DFT results

formula  space group  functional  remark  result
Fm-3m NbN(100) on Fm-3m PbTe(100)  -  r²SCAN+rVV10  -  minimum interfacial distance 3.04 angstrom; interface dipole potential step ΔV -0.718 eV
GaSe on Mo0.25W0.75Se2  -  r²SCAN+rVV10 with HSE06 band edges  -  conduction-band offset (GaSe minus Mo$_{0.25}$W$_{0.75}$Se$_2$) 0.238 eV
Sc3Bi on amorphous Al2O3  -  r2SCAN  a learned potential made the glass  vacuum work function of the separated metal slab 3.04 eV; rigid work of separation 2.67 J/m^2
R-3c Ga2O3(01-12) on I4/mmm Ba4As2O(001)  -  r²SCAN+rVV10  -  work of separation 1.13 J/m^2; minimum interfacial distance 2.51 angstrom; interface dipole potential step ΔV 2.10 eV
Hf$_3$SiO$_8$  P-43m  G0W0 with spin-orbit coupling  -  computed bandgap 6.57 eV
I-42m NiSi$_3$P$_4$(102) on P4$_2$/nmc ZrO$_2$(100)  -  r²SCAN+rVV10  -  work of separation 1.57 J/m^2; minimum interfacial distance 1.67 angstrom; interface dipole potential step ΔV 3.04 eV
P4/mmm TaRu(101)/P4/nmm ThOS(001) stack  -  r²SCAN+rVV10 with HSE06 band edges  this method failed a lab check: a barrier's change between two metals on one substrate  n-type SBH -0.339 eV; p-type SBH 2.19 eV
Heusler ScCu$_2$Al  -  r2SCAN  -  ρ$_{calc}$ 5.66 g/cc; decomposition energy ΔE$_d$ (compound minus competing phases) -17 meV atom⁻¹; cohesive energy per atom 4.29 eV atom⁻¹; DOS at E$_F$ 0.37 per eV per atom
F-43m GaSb(110) on I4/mmm Nd2O2Te(103)  -  r²SCAN+rVV10  -  work of separation 0.648 J/m^2; minimum interfacial distance 1.99 angstrom; interface dipole potential step ΔV 1.27 eV
Pm-3m CoAl(100) on Fddd TiGe$_2$(111)  -  r²SCAN+rVV10  -  work of separation 4.55 J/m^2; minimum interfacial distance 2.24 angstrom; contact potential difference Φ(CoAl) − Φ(TiGe$_2$) -0.217 eV
Co(0001) on LaScO3(001) (orthorhombic perovskite structure)  -  r²SCAN+rVV10  this method failed a lab check: a work of adhesion's change between two substrates  work of separation 1.51 J/m^2; work of adhesion (lesser of the work of separation and twice the metal surface energy) 1.51 J/m^2; Young's contact angle 114 degrees
2D heterostructure WSi$_2$N$_4$/WTe$_2$  -  r²SCAN+rVV10 with HSE06 band edges  -  conduction-band offset (WSi$_2$N$_4$ minus WTe$_2$) 0.574 eV
Fm-3m Pt(110) on R-3m Bi(01-12), lattice match 3  -  r²SCAN+rVV10  -  work of separation 2.56 J/m^2; minimum interfacial distance 2.64 angstrom; contact potential difference Φ(Pt) − Φ(Bi) 1.45 eV
Cmce BaSiN2(010) on Fm-3m BaO(100)  -  r²SCAN+rVV10  -  work of separation 0.637 J/m^2; minimum interfacial distance 2.67 angstrom; interface dipole potential step ΔV -0.193 eV
P4/nmm LaSF(001) on Fm-3m CaS(100)  -  r²SCAN+rVV10 with HSE06 band edges  -  valence-band offset (LaSF minus CaS) -0.0810 eV; conduction-band offset (LaSF minus CaS) -1.12 eV
Pnma Ru$_4$Si$_3$(001) on P-6m2 TaN(11-20), lattice match 2  -  r²SCAN+rVV10  -  work of separation 3.71 J/m^2; minimum interfacial distance 2.03 angstrom; contact potential difference Φ(Ru$_4$Si$_3$) − Φ(TaN) -0.00952 eV
Im-3m Ta(110) on P2$_1$2$_1$2$_1$ BeO$_2$H$_2$(101), lattice match 2  -  r²SCAN+rVV10  -  minimum interfacial distance 1.97 angstrom; interface dipole potential step ΔV 1.66 eV
SrSn0.25Ti0.75O3/YScO3 on SrTiO3(001)  -  a dielectric-dependent hybrid with spin–orbit coupling  this method failed a lab check: barrier for electrons  conduction-band offset (YScO$_3$ minus SrSn$_{0.25}$Ti$_{0.75}$O$_3$) 3.00 eV
GaP/AlP$_{0.5}$As$_{0.5}$ heterostructure on AlP(001)  -  HSE06 with spin–orbit coupling  -  conduction-band offset (AlP0.5As0.5 minus GaP) -0.490 eV; valence-band offset (GaP minus AlP0.5As0.5) 0.241 eV; computed band gap E$_g$ of GaP 2.15 eV; computed band gap E$_g$ of AlP0.5As0.5 1.90 eV
P21/c La2SiO5(010) on P42/mnm SnO2(100), fit 3  -  r²SCAN+rVV10  -  work of separation 1.42 J/m^2; minimum interfacial distance 2.01 angstrom; interface dipole potential step ΔV -1.95 eV
F-43m ZnTe(100) on P6$_3$/mmc SrAgP(10-10)  -  r²SCAN+rVV10  -  work of separation 1.28 J/m^2; minimum interfacial distance 2.32 angstrom; interface dipole potential step ΔV 1.54 eV
Fm-3m TiN(100) on Cmce P(010)  -  r²SCAN+rVV10 with HSE06 band edges  this method failed a lab check: a barrier's change between two metals on one substrate  n-type SBH 0.121 eV; p-type SBH 0.272 eV
I4/mmm Hf$_3$Te$_2$(001) on Fm-3m Cu(100), lattice match 3  -  r²SCAN+rVV10  -  work of separation 0.970 J/m^2; minimum interfacial distance 2.57 angstrom; contact potential difference Φ(Hf$_3$Te$_2$) − Φ(Cu) -0.408 eV
P4/nmm NdOBr(001) on Fm-3m CaS(100)  -  r²SCAN+rVV10  -  work of separation 0.475 J/m^2; minimum interfacial distance 3.01 angstrom; interface dipole potential step ΔV 0.187 eV
Fm-3m Au(111) on Pna2$_1$ LiB$_3$O$_5$(100)  -  r²SCAN+rVV10  -  minimum interfacial distance 2.83 angstrom; interface dipole potential step ΔV 0.482 eV
Mn$_2$Fe$_3$Ga$_3$  Pmmm  r2SCAN  -  total magnetic moment per atom 1.69 μB per atom
R-3m Ba$_3$V$_2$O$_8$(01-12) on I-42d CuGaS$_2$(101)  -  r²SCAN+rVV10  -  work of separation 0.829 J/m^2; minimum interfacial distance 1.86 angstrom; interface dipole potential step ΔV -1.83 eV
Al(111) contact to single-layer WSe$_2$  -  r²SCAN+rVV10 with HSE06 band edges  this method failed a lab check: a barrier's change between two contacts, against spectra  n-type SBH 0.663 eV; p-type SBH 1.09 eV
Sc$_2$NiAl$_8$  P4/mmm  r2SCAN  -  modulus of rigidity 78 GPa; modulus of elasticity in tension 186 GPa
R-3m AgScO$_2$(01-12)/F-43m CdTe(100) interface  -  r²SCAN+rVV10 with HSE06 band edges  -  valence-band offset (AgScO$_2$ minus CdTe) -1.29 eV; conduction-band offset (AgScO$_2$ minus CdTe) 0.943 eV
P-3m1 Sc$_2$C(0001) on I-42d SiO$_2$(101)  -  r²SCAN+rVV10  -  minimum interfacial distance 2.07 angstrom
4H-SiC channel with a Hf$_2$La$_2$O$_7$ dielectric  -  r²SCAN with hybrid band edges  a learned potential made the glass; this method failed a lab check: barrier for electrons  conduction-band offset (Hf$_2$La$_2$O$_7$ minus 4H-SiC) 0.593 eV